{"compound": "tetragonal Zn3SnSe2Te2", "space_group": "P4/mmm, #123", "method": "PET-OMAD-S (machine-learned potential)", "minimum optical phonon frequency ω_min at the Γ point (imaginary modes negative) [1/cm]": -95.62}
{"compound": "orthorhombic MgZnLa2Sn2", "space_group": "Immm, #71", "method": "DFT (PBEsol)", "minimum optical phonon frequency ω_min at the Γ point (imaginary modes negative) [1/cm]": 39.35}
{"compound": "ScFeCo", "space_group": "Imma", "method": "SevenNet-l3i5 (machine-learned potential)", "minimum optical phonon frequency ω_min at the Γ point (imaginary modes negative) [1/cm]": 102.0}
{"compound": "monoclinic Mn6S4SeTe", "space_group": "Cm, #8", "method": "PET-OMat-S (machine-learned potential)", "remark": "not the ground state", "minimum optical phonon frequency ω_min at the Γ point (imaginary modes negative) [1/cm]": 32.52}
{"compound": "cubic sodium selenoantimonate", "system": "at 3 GPa", "method": "DFT (PBEsol)", "minimum optical phonon frequency ω_min at the Γ point (imaginary modes negative) [1/cm]": 64.94, "ne − no": 0.000}
{"compound": "LuGeSi", "space_group": "Cmcm", "method": "DFT (r2SCAN)", "minimum optical phonon frequency ω_min at the Γ point (imaginary modes negative) [1/cm]": 84.62}
{"compound": "C12H4F4Cl2O2", "space_group": "P-1", "system": "at 3 GPa", "method": "r2SCAN+D3(BJ)", "minimum optical phonon frequency ω_min at the Γ point (imaginary modes negative) [1/cm]": 53.34}
{"compound": "tetragonal BaCo2Si2", "space_group": "I4/mmm, #139", "method": "PET-OMat-S (machine-learned potential)", "minimum optical phonon frequency ω_min at the Γ point (imaginary modes negative) [1/cm]": 110.3}
{"compound": "monoclinic Mg6Te5Se", "space_group": "C2/m, #12", "method": "DFT (PBEsol)", "minimum optical phonon frequency ω_min at the Γ point (imaginary modes negative) [1/cm]": 63.32}
{"compound": "rhombohedral Mg3ZnSTe3", "space_group": "R3m, #160", "method": "hybrid DFT (HSE06)", "minimum optical phonon frequency ω_min at the Γ point (imaginary modes negative) [1/cm]": 61.44}
{"compound": "tetragonal Ta4CoW5", "space_group": "P4/mmm, #123", "method": "PET-OMat-S (machine-learned potential)", "minimum optical phonon frequency ω_min at the Γ point (imaginary modes negative) [1/cm]": 40.21}
{"compound": "Pd6AuCu", "space_group": "P4/mmm", "method": "EAM (force field)", "minimum optical phonon frequency ω_min at the Γ point (imaginary modes negative) [1/cm]": 85.86}
{"compound": "rhombohedral In4Al3N2P5", "space_group": "R3m, #160", "method": "PET-OMat-S (machine-learned potential)", "minimum optical phonon frequency ω_min at the Γ point (imaginary modes negative) [1/cm]": 33.32}
{"compound": "orthorhombic Ti2Cu3", "space_group": "Cmcm, #63", "method": "MACE-MPA-0 (machine-learned potential)", "minimum optical phonon frequency ω_min at the Γ point (imaginary modes negative) [1/cm]": 77.93}
{"compound": "trigonal Ti2CoPd2Si4", "space_group": "P-3m1, #164", "method": "MACE-MPA-0 (machine-learned potential)", "minimum optical phonon frequency ω_min at the Γ point (imaginary modes negative) [1/cm]": 49.98}
{"compound": "rhombohedral La3Au3Bi2AsH3", "space_group": "R3, #146", "method": "DFT (PBEsol)", "minimum optical phonon frequency ω_min at the Γ point (imaginary modes negative) [1/cm]": 42.04}
{"compound": "tetragonal Fe2PtMnNi4", "space_group": "P4/mmm, #123", "method": "DFT (LDA)", "minimum optical phonon frequency ω_min at the Γ point (imaginary modes negative) [1/cm]": 125.7}
{"compound": "UAl2", "space_group": "Fd-3m", "system": "+1.6% uniaxial strain along [001]", "method": "PET-OMat-S (machine-learned potential)", "minimum optical phonon frequency ω_min at the Γ point (imaginary modes negative) [1/cm]": 49.01}
{"compound": "Ti3Rh2Cu2Al", "space_group": "Pmm2", "method": "PET-OMat-S (machine-learned potential)", "minimum optical phonon frequency ω_min at the Γ point (imaginary modes negative) [1/cm]": 31.54}
{"compound": "Hf7AlN2", "space_group": "Fm-3m", "method": "PET-MAD-S 1.6 (machine-learned potential)", "minimum optical phonon frequency ω_min at the Γ point (imaginary modes negative) [1/cm]": 62.74}
{"compound": "cubic Rb2KNF6", "space_group": "Fm-3m, #225", "method": "PET-MAD-S 1.6 (machine-learned potential)", "minimum optical phonon frequency ω_min at the Γ point (imaginary modes negative) [1/cm]": -151.2}
{"compound": "tetragonal Ce3ZnN", "space_group": "P4/mmm, #123", "method": "DFT (PBEsol)", "minimum optical phonon frequency ω_min at the Γ point (imaginary modes negative) [1/cm]": 83.77}
{"compound": "trigonal Ga3AlSbAs3", "space_group": "P3m1, #156", "method": "DFT (PBEsol)", "minimum optical phonon frequency ω_min at the Γ point (imaginary modes negative) [1/cm]": 40.24}
{"compound": "tetragonal CdRuNi2C", "space_group": "P4/mmm, #123", "method": "hybrid DFT (HSE06)", "minimum optical phonon frequency ω_min at the Γ point (imaginary modes negative) [1/cm]": 113.5}
{"compound": "tetragonal Fe2NiSi", "space_group": "P4/mmm, #123", "method": "DFT (PBEsol)", "minimum optical phonon frequency ω_min at the Γ point (imaginary modes negative) [1/cm]": 171.4}
{"compound": "tetragonal CaYPd5AsP", "space_group": "P4mm, #99", "method": "MACE-MPA-0 (machine-learned potential)", "minimum optical phonon frequency ω_min at the Γ point (imaginary modes negative) [1/cm]": 54.56}
{"compound": "trigonal RuPt3Ni4Ge4", "space_group": "P3m1, #156", "method": "PET-OMat-S (machine-learned potential)", "remark": "doubtful: it relaxed to a cell whose proportions differ from the given one's by over 8%", "minimum optical phonon frequency ω_min at the Γ point (imaginary modes negative) [1/cm]": 37.21}
{"compound": "orthorhombic Ni2PtAl5", "space_group": "Imm2, #44", "method": "EAM (force field)", "minimum optical phonon frequency ω_min at the Γ point (imaginary modes negative) [1/cm]": 94.74}
{"compound": "orthorhombic VB4", "space_group": "Immm, #71", "method": "hybrid DFT (HSE06)", "minimum optical phonon frequency ω_min at the Γ point (imaginary modes negative) [1/cm]": 418.8}
{"compound": "hexagonal CaCu3Si2", "space_group": "P6/mmm, #191", "method": "SevenNet-l3i5 (machine-learned potential)", "minimum optical phonon frequency ω_min at the Γ point (imaginary modes negative) [1/cm]": 101.0}
{"compound": "Ta2PdNi3Al2", "space_group": "P3m1", "method": "PET-OMat-S (machine-learned potential)", "minimum optical phonon frequency ω_min at the Γ point (imaginary modes negative) [1/cm]": 102.4}
{"compound": "NaLaCu2I6", "space_group": "R-3", "method": "PET-OMat-S (machine-learned potential)", "minimum optical phonon frequency ω_min at the Γ point (imaginary modes negative) [1/cm]": 21.64}